Relaxed structures from a DFT study of F on O's site next to P on Si's site in HfSiO4 (I41/amd)

They can include metastable forms and reference structures, such as a clean host or a free molecule. Learned potentials proposed many of the starting structures, and made any amorphous part.

A periodic cell (FHf60O239PSi59, charge -4), relaxed in r2SCAN:
360
Lattice="-6.5813 -13.1625 5.9707 -9.8719 9.8719 -8.956 0 -13.1625 -11.9414" pbc="T T T"
O -9.876 -4.51 -18.985
O -9.87 -2.085 -18.996
Si -9.879 -3.291 -17.911
O -11.09 -6.585 -17.496
O -8.664 -6.582 -17.496
O -11.092 -9.873 -16.84
O -11.088 -3.298 -16.834
O -8.658 -3.292 -16.842
Hf -13.166 -9.87 -16.422
Si -9.877 -6.582 -16.418
Si -9.885 -0.004 -16.427
O -13.17 -11.949 -16.003
O -6.586 -7.795 -16.006
O -6.588 -5.369 -16.011
O -9.875 -7.802 -15.352
O -9.878 -11.945 -15.348
O -9.876 -5.365 -15.35
O -9.866 -1.22 -15.345
O -9.859 1.209 -15.346
Si -13.174 -13.164 -14.925
Hf -9.866 -9.873 -14.921
Si -6.586 -6.581 -14.925
Hf -9.875 -3.29 -14.924
O -14.374 -9.864 -14.524
O -11.95 -9.882 -14.515
O -7.793 -9.886 -14.524
O -5.365 -9.883 -14.519
O -11.935 -3.3 -14.497
O -7.793 -3.288 -14.516
O -14.387 -13.171 -13.852
O -11.954 -13.162 -13.856
O -7.803 -13.172 -13.854
O -11.945 -6.588 -13.874
O -7.811 -6.571 -13.873
O -5.355 -6.569 -13.878
O -7.798 -0.009 -13.85
Si -13.165 -16.454 -13.432
Hf -9.873 -13.162 -13.434
Si -13.166 -9.876 -13.44
Si -6.581 -9.881 -13.425
Hf -9.867 -6.587 -13.429
Si -6.582 -3.291 -13.43
Hf -9.876 -0.003 -13.433
O -3.242 -11.087 -13.059
O -3.255 -8.652 -13.059
O -9.887 -15.236 -13.013
O -9.861 -11.094 -13.035
O -9.891 -8.673 -13.024
O -9.847 -4.504 -13.022
O -9.866 -2.082 -13.007
O -9.876 2.067 -13.007
O -9.881 4.504 -13.004
O -13.169 -17.67 -12.36
O -13.165 -15.242 -12.356
O -13.193 -11.097 -12.376
O -6.583 -11.114 -12.389
O -13.164 -8.662 -12.368
O -6.595 -8.638 -12.419
O -13.171 -4.521 -12.36
O -6.582 -4.503 -12.364
O -6.585 -2.075 -12.362
O -6.58 -15.226 -12.337
Si -3.253 -9.87 -11.982
Si -9.876 -16.448 -11.935
Hf -13.177 -13.164 -11.943
Hf -6.59 -13.126 -11.918
Si -9.862 -9.889 -11.938
Hf -13.169 -6.586 -11.947
Hf -6.562 -6.598 -11.923
Si -9.86 -3.3 -11.933
Hf -6.581 -0.017 -11.933
Si -9.883 3.283 -11.938
O -11.104 -6.52 -11.579
O -4.45 -6.509 -11.585
O -15.232 -13.177 -11.518
O -11.098 -13.163 -11.528
O -8.675 -13.178 -11.532
O -4.5 -13.155 -11.531
O -2.074 -13.168 -11.53
O -8.682 -6.635 -11.528
O -11.085 -0.011 -11.519
O -8.657 -0.012 -11.515
O -4.496 -9.891 -10.984
O -11.093 -16.452 -10.863
O -4.504 -16.45 -10.862
O -8.66 -16.443 -10.863
O -15.248 -9.868 -10.877
O -11.127 -9.948 -10.917
O -8.67 -9.888 -10.86
O -2.048 -9.868 -10.911
O -11.073 -3.32 -10.857
O -8.65 -3.292 -10.854
O -4.507 -3.296 -10.868
O -11.096 3.283 -10.86
O -8.673 3.281 -10.855
Si -3.29 -13.16 -10.45
Hf -13.185 -9.882 -10.454
Si -9.917 -6.607 -10.468
Si -3.28 -6.567 -10.459
Si -9.877 -19.735 -10.45
Hf -13.166 -16.455 -10.444
Hf -6.583 -16.431 -10.44
Si -9.883 -13.167 -10.45
Hf -13.146 -3.304 -10.437
Hf -6.581 -3.344 -10.427
Si -9.874 -0.018 -10.444
Si -9.858 6.581 -10.448
Hf -6.502 -9.815 -10.304
O -6.332 -7.722 -10.195
O -6.633 -5.386 -10.058
O -6.581 -18.521 -10.038
O -13.157 -14.386 -10.028
O -6.573 -14.364 -10.009
O -13.191 -11.965 -10.044
O -6.634 -11.948 -10.039
O -13.165 -7.804 -10.037
O -13.152 -5.378 -10.029
O -13.156 -1.224 -10.015
O -6.577 -1.225 -10.028
O -6.597 1.207 -10.023
O -10.151 -7.853 -9.485
O -9.875 -20.955 -9.39
O -9.87 -18.518 -9.379
O -3.292 -18.527 -9.378
O -9.881 -14.385 -9.38
O -3.291 -14.384 -9.385
O -9.887 -11.959 -9.375
O -3.276 -11.956 -9.379
O -3.285 -7.782 -9.396
O -9.861 -5.396 -9.389
O -3.251 -5.346 -9.394
O -9.878 -1.227 -9.362
O -9.877 1.205 -9.372
O -9.869 5.365 -9.372
O -9.864 7.796 -9.37
Si -6.579 -19.738 -8.967
Hf -3.299 -16.443 -8.954
Si -13.165 -13.168 -8.953
Hf -9.956 -9.877 -8.988
Hf -3.441 -9.859 -8.969
Si -13.161 -0.001 -8.956
Si -6.583 -0.013 -8.953
Hf -9.879 3.282 -8.96
Hf -9.869 -16.443 -8.947
Si -6.589 -13.129 -8.937
Si -13.141 -6.593 -8.949
Si -6.659 -6.625 -8.909
Hf -9.85 -3.328 -8.933
Hf -3.29 -3.301 -8.946
O -5.337 -9.871 -8.694
O -12.035 -9.946 -8.582
O -1.203 -9.869 -8.556
O -11.949 -16.458 -8.54
O -5.369 -16.451 -8.541
O -7.793 -16.44 -8.543
O -14.427 -9.872 -8.531
O -7.946 -9.609 -8.533
O -14.372 -3.296 -8.517
O -11.945 -3.286 -8.539
O -5.363 -3.31 -8.536
O -7.786 -3.238 -8.508
O -11.95 3.292 -8.537
O -7.805 3.284 -8.529
O -7.792 -19.74 -7.894
O -5.361 -19.744 -7.896
O -11.95 -13.164 -7.88
O -7.813 -13.161 -7.879
O -5.361 -13.139 -7.882
P -7.794 -8.094 -7.868
O -14.378 -6.592 -7.891
O -11.957 -6.568 -7.855
O -1.221 -6.576 -7.882
O -5.313 -6.474 -7.922
O -11.95 0.003 -7.873
O -7.8 0.007 -7.878
O -5.368 0.008 -7.878
O -7.805 6.575 -7.878
O -7.695 -5.83 -7.726
Si -6.577 -23.031 -7.468
Hf -9.87 -19.733 -7.468
Si -6.582 -16.431 -7.454
Hf -9.858 -13.15 -7.453
Hf -3.311 -13.135 -7.462
Si -13.205 -9.89 -7.464
Hf -9.758 -6.613 -7.475
Hf -3.338 -6.589 -7.463
Si -13.15 -3.294 -7.455
Hf -9.87 -0.009 -7.465
Si -6.584 3.288 -7.457
Hf -9.875 6.581 -7.463
Si -6.562 -3.305 -7.433
O -9.845 -17.65 -7.059
O -3.296 -17.667 -7.055
O -3.295 -15.237 -7.054
O -9.926 -4.468 -7.055
O -9.889 -15.234 -7.047
O -9.896 -11.112 -7.039
O -3.267 -11.095 -7.049
O -10.246 -8.706 -7.041
O -3.282 -8.65 -7.019
O -3.26 -4.489 -7.043
O -9.874 -2.053 -7.021
O -3.294 -2.068 -7.029
O -9.88 2.075 -7.047
O -9.877 4.505 -7.046
O -6.577 -24.252 -6.401
O -6.569 -21.812 -6.401
O -6.582 -17.673 -6.406
O -6.578 -15.238 -6.375
O -13.191 -11.1 -6.383
O -13.193 -8.678 -6.383
O -13.164 -4.499 -6.371
O -13.151 -2.074 -6.383
O -6.581 -2.041 -6.399
O -13.164 2.078 -6.39
O -6.588 2.077 -6.378
O -6.594 4.506 -6.384
O -6.399 -4.41 -6.258
O -6.647 -11.098 -6.229
F -5.875 -8.609 -6.096
Hf -6.583 -26.317 -5.971
Hf -6.583 -19.736 -5.976
Si -9.873 -16.446 -5.969
Si -3.294 -16.449 -5.979
Si -9.94 -9.879 -5.984
Si -3.287 -9.886 -5.971
Hf -13.129 -6.592 -5.99
Hf -6.594 -6.588 -6.04
Hf -0.029 -6.59 -5.982
Si -9.872 -3.286 -5.964
Si -3.275 -3.287 -5.958
Hf -13.164 -0.001 -5.972
Hf -6.581 -0.007 -5.965
Si -9.876 3.289 -5.972
Hf -6.586 6.578 -5.969
Hf -6.584 -12.996 -5.946
O -8.635 -19.749 -5.562
O -15.228 -6.582 -5.553
O -8.661 0.01 -5.55
O -11.099 -13.166 -5.536
O -8.671 -13.184 -5.54
O -4.489 -13.153 -5.543
O -11.121 -6.567 -5.504
O -2.063 -6.581 -5.528
O -8.68 -6.508 -5.502
O -4.489 -6.488 -5.549
O -11.092 0.007 -5.548
O -4.505 -0.003 -5.548
O -4.502 -16.463 -4.898
O -8.66 -16.441 -4.895
O -11.113 -9.954 -4.851
O -2.042 -9.865 -4.91
O -8.701 -9.772 -4.934
O -15.235 -3.287 -4.892
O -11.084 -3.279 -4.877
O -8.655 -3.291 -4.886
O -2.054 -3.292 -4.887
O -8.662 3.289 -4.899
O -4.511 3.294 -4.901
O -4.413 -10.027 -4.812
O -4.46 -3.244 -4.847
Hf -6.552 -9.93 -4.621
Hf -6.613 -23.027 -4.458
Hf -6.585 -16.42 -4.497
Si -9.876 -13.169 -4.469
Si -3.282 -13.169 -4.469
Hf -13.167 -9.884 -4.469
Si -9.894 -6.562 -4.46
Si -3.296 -6.568 -4.477
Hf -13.156 -3.299 -4.473
Hf -6.555 -3.301 -4.463
Si -9.875 0.002 -4.478
Si -3.29 -0.002 -4.475
Hf -6.583 3.286 -4.468
O -6.57 -20.947 -4.069
O -6.584 -18.518 -4.07
O -13.173 -7.808 -4.052
O -13.168 -1.216 -4.061
O -6.582 -1.208 -4.06
O -6.583 1.215 -4.054
O -6.573 -14.396 -4.021
O -6.689 -7.804 -4.046
O -13.176 -5.364 -4.046
O -6.593 -5.33 -3.993
O -6.559 -11.953 -3.947
O -9.884 -14.381 -3.387
O -9.852 -11.955 -3.391
O -3.244 -11.983 -3.361
O -9.904 -7.779 -3.377
O -3.306 -7.794 -3.406
O -9.899 -5.356 -3.365
O -3.278 -5.365 -3.379
O -9.877 -1.21 -3.401
O -3.274 -1.206 -3.388
O -3.295 1.218 -3.412
Si -6.596 -19.731 -2.992
Hf -9.853 -9.863 -3.004
Hf -3.301 -9.891 -2.99
Si -13.17 -6.588 -2.985
Si -6.616 -6.598 -2.997
Hf -9.862 -3.29 -2.979
Hf -3.282 -3.288 -2.977
Si -6.582 -0.001 -2.979
Si -6.569 -13.197 -2.944
O -5.364 -16.461 -2.562
O -7.796 -16.445 -2.562
O -11.95 -9.872 -2.552
O -7.823 -9.896 -2.56
O -14.379 -3.291 -2.565
O -11.949 -3.287 -2.562
O -1.207 -3.288 -2.558
O -5.345 -9.866 -2.541
O -7.803 -3.263 -2.54
O -5.356 -3.265 -2.541
O -7.79 -13.201 -1.871
O -5.355 -13.204 -1.865
O -11.965 -6.582 -1.898
O -7.81 -6.568 -1.881
O -5.388 -6.605 -1.909
O -5.362 -0.008 -1.913
O -1.21 -0.003 -1.91
Si -6.58 -16.458 -1.491
Hf -9.868 -13.163 -1.49
Si -6.59 -9.879 -1.519
Hf -9.878 -6.581 -1.489
Hf -3.312 -6.59 -1.502
Si -6.58 -3.274 -1.478
Hf -3.294 0.005 -1.495
O -9.881 -11.094 -1.068
O -9.879 -8.653 -1.068
O -3.279 -8.653 -1.065
O -9.877 -4.502 -1.061
O -3.294 -4.51 -1.065
O -3.28 -2.076 -1.068
O -6.582 -17.673 -0.415
O -6.576 -15.249 -0.404
O -6.582 -11.09 -0.418
O -6.601 -8.668 -0.42
O -6.577 -4.496 -0.411
Hf -6.574 -13.168 0.01
Si -9.877 -9.874 -0.006
Hf -6.59 -6.582 -0.015
Si -3.291 -3.292 0.003
O -8.653 -13.164 0.43
O -11.094 -6.572 0.419
O -8.661 -6.574 0.423
O -4.51 -6.582 0.415
O -8.663 -9.876 1.072
O -4.504 -9.87 1.076
O -2.074 -3.294 1.076
Hf -6.566 -16.463 1.495
Hf -6.584 -9.87 1.476
Si -3.295 -6.579 1.489
O -6.575 -14.38 1.917
O -6.577 -11.947 1.914
O -6.578 -7.793 1.9
Si -6.577 -13.162 2.988
Hf -9.872 -9.867 2.974
O -7.784 -9.866 3.385
O -5.361 -9.872 3.397
